| Compound | Space group | System | Method | Remark | Effective mass of electrons [m0] |
|---|---|---|---|---|---|
| CsKNaP | P-3m1 | - | LDA | - | 0.17 |
| CsMnBr3 | P63/mmc | +1% biaxial strain in the (0001) plane | PBEsol+U | not the ground state | 1.36 |
| chalcopyrite AgGaSe₂ | - | - | LDA | doubtful: the gap is so narrow that the bands may be inverted | 0.04 |
| monoclinic C₄S₆ | P2₁/c, no. 14 | - | HSE06+D3(BJ) | doubtful | 1.48 |
| BaLiSeF | P4/nmm | - | r²SCAN | - | 0.62 |
| Pb2ZnWO6 | I4/m | - | GAM | - | 1.43 |
| orthorhombic SrAg₂GeS₄ | Pmn2₁, no. 31 | - | WC | - | 0.20 |
| H6SeSBr2 | R3m | +0.5% biaxial strain in the (0001) plane | rev-vdW-DF2 | doubtful | 0.53 |
| orthorhombic Na₂InGaS₄ | Amm2, no. 38 | - | HSE06 | - | 0.25 |
| monoclinic CH₇P₇S₄ | Pc, no. 7 | - | EV93 | - | 2.44 |
| zircon-type HfSiO₄ | - | - | r²SCAN | doubtful: the k-points may have missed a band edge, or a crossing of bands | 4.78 |
| cubic NaBaTiBiO₆ | F-43m, no. 216 | biaxially strained by -1% in the (001) plane | GGA-PBEsol | doubtful | 0.36 |
| ScZn3AlO6 | R3m | at 1.5 GPa | SCAN | - | 0.36 |
| cubic Ba₂UPbO₆ | Fm-3m, no. 225 | - | PBEsol+U | - | 0.91 |
| monoclinic SrSO₃ | P2₁/m, no. 11 | - | r²SCAN | - | 1.02 |
| orthorhombic PbHg₂SSe₂ | Cmc2₁, no. 36 | - | LDA | doubtful | 0.56 |
| monoclinic Na₂ZnSiS₄ | Pc, no. 7 | - | r²SCAN | - | 0.33 |
| tetragonal TaO₂ | I4₁/a, no. 88 | +4.5% [110]/[001] shear strain | r²SCAN+SOC | - | 1.82 |
| rhombohedral RbBr | R3m, no. 160 | using the RbCl cell parameters | HSE06 | - | 0.36 |
| tetragonal Li₂TlGaSe₄ | I-42m, no. 121 | +1.5% [001]/[110] shear strain | GGA-PBEsol | - | 0.13 |
| tetragonal LiO₂F | P4₂/ncm, no. 138 | - | r²SCAN+D3(BJ) | - | 3.42 |
| Na5Co2S4Br | I4mm | - | GGA-PBEsol | doubtful | 2.32 |
| trigonal AuAgF₆ | P312, no. 149 | - | r²SCAN | - | 1.22 |
| orthorhombic SnSe | Pnma, no. 62 | +2.4% [100]/[010] shear strain | LDA (VWN) | - | 0.17 |